A two-dimensional (2D) nanosheet of orthorhombic NiGaS2Br2 (Pmm2) (2 layers) was studied in DFT (r2SCAN), where its E_vac − E_F equals 5.89 eV.

Within RPBE, the (010) surface of CoNiGe2 (Pmn21) (5.3 Å film) is found to have an E_vac − E_F of 4.51 eV.

The (11-20) surface of In2NSb (R3m) (7.8 Å film) was studied in DFT-PBE, where its E_vac − E_F equals 4.16 eV.

Within SCAN, a slab cut parallel to the (111) plane of Al (about 9 Å thick) is found to have an E_vac − E_F of 4.00 eV.

The (10-10) surface of Sc2Al (P63/mmc) (8.4 Å film) was studied in DFT-PBEsol, where its E_vac − E_F equals 3.68 eV.

Within DFT-PBE, the (101) facet of tetragonal Cu2GeSe4 (I-42m) (4.8 Å film) is found to have an E_vac − E_F of 5.51 eV.

Within DFT-PBEsol, I substituting for Te (next to 3 Ge) in a sheet of GeSb2SeTe3 (1 in 12) (remark: doubtful) is found to have an E_vac − E_F of 3.99 eV.

The (11-20) facet of trigonal FePtNi (P3m1) (5.3 Å film) was studied in DFT-PBEsol, where its E_vac − E_F equals 4.80 eV.

Within DFT-PBEsol, the (010) facet of orthorhombic NiGe (8.7 Å film) is found to have an E_vac − E_F of 4.71 eV.

Within DFT (r2SCAN), the (010) facet of orthorhombic ordered W0.5Mo0.5Ge0.5Si1.5 (Amm2) (4.6 Å film) is found to have an E_vac − E_F of 4.45 eV.

The (10-10) facet of trigonal TiNi2Al3 (P-3m1) (7.2 Å film) was studied in DFT-PBE, where its E_vac − E_F equals 4.21 eV.

The (010) surface of HfTi3N4 (C2/m) (7.7 Å film) was studied in DFT (r2SCAN), where its E_vac − E_F equals 3.07 eV.

The (010) surface of CoCuSi2 (Pmc21) (11.3 Å film) was studied in DFT-PBEsol, where its E_vac − E_F equals 4.06 eV.

The (001) facet of tetragonal Na4IrO4 (I4/m) (4.7 Å film) was studied in DFT-PBE, where its E_vac − E_F equals 3.06 eV.

Within DFT-PBEsol, the (001) facet of C49 TiSi2 (8.9 Å film) is found to have an E_vac − E_F of 4.55 eV. In the lab, TiSi2 (Fddd) shows a work function of 4 eV.

The (11-20) facet of rhombohedral ScVC2 (R-3m) (9.2 Å film) was studied in DFT-PBE, where its E_vac − E_F equals 3.49 eV.

The (11-20) facet of hexagonal Ni3Ge2 (P-6m2) (3.9 Å film) was studied in DFT-PBEsol, where its E_vac − E_F equals 4.79 eV.

The (11-20) facet of hexagonal Nb2CN (P-6m2) (6.0 Å film) was studied in optB88-vdW, where its E_vac − E_F equals 4.34 eV.

The (001) surface of LaNiBN (P4/nmm) (14.9 Å film) was studied in RPBE, where its E_vac − E_F equals 2.08 eV.

A slab cut parallel to the (001) plane of MgHg2 (about 14 Å thick (on the ordered crystal's own axes)) was studied in DFT (r2SCAN), where its E_vac − E_F equals 4.04 eV.

Within vdW-DF-cx, a sheet of BAs (P63/mmc) (4 layers) is found to have an E_vac − E_F of 5.08 eV.

A slab cut parallel to the (110) plane of ordered Hg0.5Mg0.5S (about 11 Å thick ({100} on the underlying cubic axes), with Pb for the outermost Hg) was studied in DFT-PBEsol, where its E_vac − E_F equals 3.78 eV.

The (110) facet of tetragonal HfZrNbN3 (I4mm) (6.7 Å film) was studied in PW91, where its E_vac − E_F equals 2.24 eV.

Within r2SCAN+rVV10, a (100) film of NaFeAs (about 14 Å thick (on the ordered crystal's own axes), with Pb for the outermost As) (remark: doubtful: the cells may be in different spin or electronic states, so their differences needn't come from the stated change) is found to have an E_vac − E_F of 3.74 eV.

A two-dimensional (2D) nanosheet of Ta3CrTe4Se4 was studied in DFT-PBE (remark: not the ground state), where its E_vac − E_F equals 4.63 eV.

Within DFT (LDA), a slab cut parallel to the (311) plane of Pd (about 10 Å thick, with Fe for the outermost Pd) is found to have an E_vac − E_F of 4.60 eV.

The (001) surface of alpha-ZrSi (Pnma) (10.6 Å film) was studied in DFT-PBEsol, where its E_vac − E_F equals 3.94 eV.

The (110) facet of tetragonal Mn2CoNi (P4/mmm) (8.1 Å film) was studied in DFT-PBEsol, where its E_vac − E_F equals 4.77 eV.

The (100) facet of orthorhombic Ga3AsSb2 (Imm2) (6.3 Å film) was studied in WC, where its E_vac − E_F equals 4.67 eV.

The (10-11) facet of rhombohedral RhCo (R-3m) (9.0 Å film) was studied in DFT (r2SCAN) (remark: doubtful), where its E_vac − E_F equals 4.67 eV.

The (001) facet of rock-salt TiN (4.2 Å film) was studied in DFT-PBE, where its E_vac − E_F equals 2.62 eV. In experiments on TiN (Fm-3m), the work function is 4.7 eV.

The (11-20) surface of SiC (R-3m) (9.2 Å film) was studied in DFT-PBEsol, where its E_vac − E_F equals 4.91 eV. When SiC (hexagonal (listed as wurtzite), P63mc) is measured, the work function is 4.4 eV.